Simulation summary

Q: What does DD-PBE0 on HSE06 geometries give for an O–O defect pair (O(i)–O(i)) in cubic Y2O3 in Ia-3 (charge -1, spin 1/2, about C1 symmetry, nucleus: Y with 7 O at 2.23 to 2.37 Å, 2.26 Å from the atom with the most spin) (remark: this charge is never the stable one; the isotropic part lacks core polarization)?
A: The A_iso(⁸⁹Y) is 8.94 MHz and the A_dip(⁸⁹Y) (A∥ = A_iso + 2A_dip) is -0.48 MHz.